Calculated properties

compound & symmetry & case & method & remark & result \\
\hline
InAs & F-43m & cleavage on the (100) plane & DFT-r2SCAN & this method missed its lab check; the clean faces are a reconstruction, which may need heat to form; may depend on the slab's thickness; leaves out plastic flow and lattice trapping & mode I critical stress intensity factor from the Griffith criterion, minimized over crack-front directions 0.333 MPa m^0.5; ideally brittle (Griffith) mode I toughness, maximised over crack front orientation 0.342 MPa m^0.5 \\
SrO & Fm-3m & cleavage on the (111) plane & DFT-r2SCAN & this method missed its lab check; may depend on the slab's thickness; leaves out plastic flow and lattice trapping & Griffith critical stress intensity factor K_Ic 0.64 MPa m^0.5 \\
ZnTe & F-43m, No. 216 & (111) cleavage & DFT-r2SCAN & this method missed its lab check; may depend on the slab's thickness; leaves out plastic flow and lattice trapping & mode I critical stress intensity factor from the Griffith criterion, minimized over crack-front directions 0.252 MPa m^0.5; ideally brittle (Griffith) mode I toughness, maximised over crack front orientation 0.255 MPa m^0.5 \\